First-principles data

1. SiO2 (amorphous, 4.1 surface OH per nm²), C atom (in a molecule with no bond to the surface; bonded to 2 H, O and C) of intact adsorbed SiMe3(OEt), adsorbed at a surface density of 0.69 × 10¹⁴ per cm²: r²SCAN+rVV10 (remark: one small patch, and a learned potential made the glass; the surface is metastable, as it has a lower form) shortest C-H bond distance 1.09 Å, maximum bond distance r_max(C–H) 1.10 Å, C–O bond length 1.44 Å, interatomic distance between bonded C atoms 1.51 Å, height along the surface normal, measured from the adsorbate-free slab's topmost heavy atom 1.5 Å